DFT results

According to HSE06@PBE, Li5Se5Ta in C2/m has a calculated minimum vertical band gap of 1.393 eV.